Calculated properties

With PBE, we obtain for Zr(Na) in NaGa₄ (I4/mmm) (1-in-5 replacement) (remark: doubtful: it includes the strain energy of another functional's geometry) a substitutional energy of 0.6 eV. With PBE, we obtain for Ba₂H₃NO₆ (P-62m) an E_f of -1.6 eV atom⁻¹. Calculations on Sn2SSe (Pmn21) with PBE yield an a of 4.104 Å, a cell parameter along the b axis of 11.62 Å, a unit cell dimension c of 4.527 Å, a density of 5.358 g/cc, an average nearest-neighbor distance of 2.714 Å and a shortest interatomic distance d_min of 2.640 Å. Calculations on neutral V(C) (site 1 of 2) in Ta₆C₂N (P312) (27-atom supercell, elemental reference states) with SCAN (remark: doubtful: it includes the strain energy of another functional's geometry) yield a defect formation energy of 2.6 eV. Calculations on a neutral In vacancy (site 1 of 7) in In7GaN8 (P3m1) (48-atom cell, from the pure elements) with PBE+D3 (remark: doubtful: it includes the strain energy of another functional's geometry) yield a defect formation energy of 6.0 eV. With optB88-vdW, we obtain for HfZr₃O₈ (I-42m) an effective mass of electrons of 0.82 mₑ. With HSE06, we obtain for the (11-20) Al₄P₃As surface (R3m) (slab thickness = 3.9 Å) a conduction band minimum below the vacuum level of 3.5 eV. Calculations on Al2NP (R3m) with r2SCAN+rVV10 yield an E_f of -0.8 eV atom⁻¹. Calculations on F(O) (site 2 of 3) in Ta₂O₅ (Pmmn) (F doping level: 10%) with PBE yield an a of 3.875 Å, a cell parameter along the b axis of 13.11 Å, a unit cell dimension c of 3.931 Å, an average bond length at the dopant site (2 nearest neighbors) of 1.966 Å and a change in average atomic volume of 0.891 %. With r2SCAN, we obtain for neutral V(Ag) in sylvanite (AuAgTe₄) (24-atom simulation cell) a computed gap between the highest occupied and lowest unoccupied levels of 0.000 eV. With PBE, we obtain for MgCdTiSnO₆ (R3) an effective mass of electrons of 0.47 mₑ. Calculations on the (001) ThB₁₂ surface (Fm-3m) (slab thickness = 3.8 Å) with r2SCAN yield a work function φ of 5.0 eV. With r2SCAN, we obtain for the (100) KHg₂ surface (Imma) (slab thickness = 10.2 Å) a work function φ of 2.9 eV. With PET-OMAD-S (machine-learned potential), we obtain for the (100) surface of Nb2C (Pnma) (21.7 Å film) a surface energy σ of 3.0 J m-2. With LDA, we obtain for Sn2GeSe6 (R-3) (remark: doubtful: it includes the strain energy of another functional's geometry) an E_f of -0.3 eV atom⁻¹. Calculations on F(O) (next to 1 Nb and 2 V) in Nb₂WVO₈ (P2/m) (F doping level: 6.25%) with r2SCAN (remark: doubtful: the cells may differ in a second way, such as a distortion that only some of them made, so their differences needn't come from the stated change) yield a density of states N(E) averaged over approximately EF ± 0.4 eV of 0.352 states/eV per atom, a spin polarization around the Fermi energy of 18.78 %, a net magnetic moment of the simulation cell (spin only) of 0.779 Bohr magnetons and a max. atomic spin moment ms of 0.399 Bohr magnetons.